First-principles data

a-SiO$_{2}$ on monolayer MoS$_{2}$, Mo atom (bonded to 5 S at 2.36 to 2.37 Å; 2.4 Å from the defect's centre; 2.9 Å into the monolayer MoS2 from the other interface) at an S vacancy (charge +1; spin moment 1 μB; 1.5 Å into the monolayer MoS2 from the interface) in a stack
functional: PBEsol ΔSCF on HSE06+D3(BJ) geometries
remark: atoms' shifts narrowly missed their lab check; one small model of the interface; the mean of any spin-split line; includes a wider rearrangement of the stack; atoms move off their sites; includes a move of the unpaired electrons, which photoemission may not show
molybdenum 3d binding-energy shift relative to the mean line inside defect-free monolayer MoS$_{2}$: 0.17 eV

amorphous Al$_{2}$O$_{3}$ film with Mo(110) top and bottom electrodes and 6.2 × 10¹⁴ cm⁻² of extra oxygen, Mo atom (bonded to 2 O at 2.02 to 2.19 Å and 7 Mo at 2.55 to 3.16 Å; bonded to the added O; in the electrode's outer plane) at interstitial O (1.1 Å outside the electrode's outer plane) in a stack
functional: PBEsol ΔSCF on r2SCAN geometries
remark: atoms' shifts narrowly missed their lab check; one small model of the interface; the stack has a lower, rebuilt form
ΔE$_{B}$(Mo 3d) relative to the same atom in the defect-free system: 0.16 eV
Mo 3d binding-energy shift excluding final-state screening, vs. the same atom with no defect: 0.19 eV
final-state (screening) contribution to the Mo 3d binding energy shift relative to the same atom in the defect-free structure: -0.03 eV